Calculated properties

Within r²SCAN, Al1 As1 In5 P5 (P3m1, no. 156) (uniaxially strained by +2.4% along [1-100]) is found to have a conduction-band effective mass of 0.08 m0.

Within r²SCAN, Pb1 S4 Zn3 (R3m, no. 160) is found to have a conduction-band effective mass of 0.72 m0.

Within LDA, a two-dimensional structure of gallium trichloride is found to have a conduction-band effective mass of 1.43 m0.

Within PBEsol, La1 Na1 O6 Zr2 (Pmma, no. 51) (Pmma configuration, 67% heteroatomic pairs) (remark: doubtful) is found to have a conduction-band effective mass of 0.72 m0.

Cd2 Se1 Te1 (P-4m2, no. 115) (biaxial ε∥ = -3.6%, (110) plane) was studied in mBJ, where its conduction-band effective mass equals 0.15 m0.

Within BLYP, S7 Se1 Zr4 (R3m, no. 160) is found to have a conduction-band effective mass of 0.33 m0.

Within AM05, HgAl2S4 (I-4) is found to have a conduction-band effective mass of 0.26 m0.

Within rev-vdW-DF2, 2H-tungsten diselenide is found to have a conduction-band effective mass of 0.48 m0.